Simulation summary

With r2SCAN+rVV10, we obtain for β-TeO3 (11-20) covered by rhombohedral AlF3 (11-20), lattice match 2 an ideal work of separation of 2.23 J/m2, a shortest nearest-neighbour distance across the interface of 1.82 Å and an interfacial dipole shift of 1.07 eV.